Compound & Space group & Functional & Result & experiment \\
\hline
Na14Cu7Ti5Sn2O28 & P-1, triclinic & HSE06, on the structure from r2SCAN+U & clamped-ion dielectric permittivity ε(∞) 3.89 & - \\
baddeleyite-type TiO2 & - & HSE06 & clamped-ion dielectric permittivity ε(∞) 6.06; lowest Γ-point optical vibrational wavenumber 137 1/cm; max. Gamma-point phonon frequency (incl. LO/TO splitting) 876 1/cm & TiO2 (rutile, P42/mnm): electronic permittivity 7.37 (weighted mean over directions) \\
FeB2O4 & I-42d, tetragonal & HSE06, on the structure from r2SCAN+U & clamped-ion dielectric permittivity ε(∞) 3.02 & - \\
Ca2RuC6 & R-3m, rhombohedral & HSE06 & clamped-ion dielectric permittivity ε(∞) 5.77; lowest Γ-point optical vibrational wavenumber 66 1/cm; max. Gamma-point phonon frequency (incl. LO/TO splitting) 1943 1/cm & - \\
ordered Sn0.5Si0.5As & P2/m, monoclinic & r2SCAN & clamped-ion dielectric permittivity ε(∞) 6.90; lowest Γ-point optical vibrational wavenumber 35 1/cm; max. Gamma-point phonon frequency (incl. LO/TO splitting) 426 1/cm; largest principal static dielectric constant 9.0 & - \\
Sr3CaO4 & Pm-3m & r2SCAN & clamped-ion dielectric permittivity ε(∞) 3.53; lowest Γ-point optical vibrational wavenumber 87 1/cm; max. Gamma-point phonon frequency (incl. LO/TO splitting) 495 1/cm; mean wavenumber of the polar vibrational modes 96 1/cm & - \\
Ti5WO13 & P21/c, monoclinic & HSE06 & clamped-ion dielectric permittivity ε(∞) 5.69; lowest Γ-point optical vibrational wavenumber 34 1/cm; max. Gamma-point phonon frequency (incl. LO/TO splitting) 1007 1/cm & - \\
CuTa2O6 & P21/c, monoclinic & HSE06, on the structure from r2SCAN+U & clamped-ion dielectric permittivity ε(∞) 4.91 & - \\
La2BeO4 & P21/c, monoclinic & HSEsol & clamped-ion dielectric permittivity ε(∞) 4.29; lowest Γ-point optical vibrational wavenumber 69 1/cm; max. Gamma-point phonon frequency (incl. LO/TO splitting) 894 1/cm; mean wavenumber of the polar vibrational modes 151 1/cm & - \\
alpha-Al2O3 & - & r2SCAN & clamped-ion dielectric permittivity ε(∞) 3.06; minimum optical vibrational frequency 306 1/cm; max. Gamma-point phonon frequency (incl. LO/TO splitting) 906 1/cm; 1/ε∞ − 1/ε_0 0.226 & electronic permittivity 3.1 (single crystal, 300 K) \\
Ba2Sc2O5 & Pbam & r2SCAN & clamped-ion dielectric permittivity ε(∞) 4.10; lowest Γ-point optical vibrational wavenumber 72 1/cm; max. Gamma-point phonon frequency (incl. LO/TO splitting) 730 1/cm & - \\
rock-salt SrTe & Fm-3m, cubic & r2SCANh & clamped-ion dielectric permittivity ε(∞) 5.15; lowest Γ-point optical vibrational wavenumber 117 1/cm; max. Gamma-point phonon frequency (incl. LO/TO splitting) 165 1/cm & - \\
Li7I8 & C2, monoclinic & r2SCAN & clamped-ion dielectric permittivity ε(∞) 3.18 & - \\
LiZnAlP2 & I212121, orthorhombic & r2SCANh & clamped-ion dielectric permittivity ε(∞) 7.82; lowest Γ-point optical vibrational wavenumber 104 1/cm; max. Gamma-point phonon frequency (incl. LO/TO splitting) 496 1/cm & - \\
WO3 & P21/c & r2SCAN+U & clamped-ion dielectric permittivity ε(∞) 5.27; minimum optical vibrational frequency 57 1/cm; max. Gamma-point phonon frequency (incl. LO/TO splitting) 1072 1/cm; maximum refractive index n over all polarization directions 2.41; maximum principal-axis Born charge Z* for W 9.87 e & WO3 (phase not stated): electronic permittivity 5 (298 K, evaporated film) \\
CaTiO3 & Pna21, orthorhombic & r2SCAN & clamped-ion dielectric permittivity ε(∞) 5.33; lowest Γ-point optical vibrational wavenumber 52 1/cm; max. Gamma-point phonon frequency (incl. LO/TO splitting) 831 1/cm; mean wavenumber of the polar vibrational modes 93 1/cm & CaTiO3 (Pnma): electronic permittivity 6 (square of refractive index) \\
TcP & F-43m, cubic & HSE06+D3 & clamped-ion dielectric permittivity ε(∞) 46.94; lowest Γ-point optical vibrational wavenumber 433 1/cm; max. Gamma-point phonon frequency (incl. LO/TO splitting) 529 1/cm & - \\
SrMgZnN2 & P3m1, trigonal & r2SCAN & clamped-ion dielectric permittivity ε(∞) 6.32; lowest Γ-point optical vibrational wavenumber 131 1/cm; max. Gamma-point phonon frequency (incl. LO/TO splitting) 569 1/cm & - \\
Cu2Ti3Nb2O12 & P21/c, monoclinic & HSE06 & clamped-ion dielectric permittivity ε(∞) 5.12; lowest Γ-point optical vibrational wavenumber 23 1/cm; max. Gamma-point phonon frequency (incl. LO/TO splitting) 947 1/cm & - \\
HgSi2O5 & Pbcn, orthorhombic & r2SCAN0 & clamped-ion dielectric permittivity ε(∞) 2.56; lowest Γ-point optical vibrational wavenumber -24 1/cm; max. Gamma-point phonon frequency (incl. LO/TO splitting) 1315 1/cm & - \\
La2LuYTi4O10S4 & Amm2, orthorhombic & r2SCAN & clamped-ion dielectric permittivity ε(∞) 6.23; lowest Γ-point optical vibrational wavenumber 62 1/cm; max. Gamma-point phonon frequency (incl. LO/TO splitting) 1025 1/cm & - \\
BAsO3 & R3c, rhombohedral & r2SCAN & clamped-ion dielectric permittivity ε(∞) 2.99; lowest Γ-point optical vibrational wavenumber 36 1/cm; max. Gamma-point phonon frequency (incl. LO/TO splitting) 1398 1/cm & - \\
GdFeO3 perovskite & - & HSE06, on the structure from r2SCAN+U & clamped-ion dielectric permittivity ε(∞) 5.12 & - \\
Ruddlesden-Popper Sr3Hf2O7 & Cmc21, orthorhombic & r2SCAN & clamped-ion dielectric permittivity ε(∞) 3.87; lowest Γ-point optical vibrational wavenumber 71 1/cm; max. Gamma-point phonon frequency (incl. LO/TO splitting) 808 1/cm & - \\